Calculated properties

Formula & Symmetry & Method & Mean spins by Hirshfeld partitioning (Co) [μB] \\
\hline
ZrCoRhZn & F$\bar{4}$3m, No. 216 & r²SCAN & 1.14 \\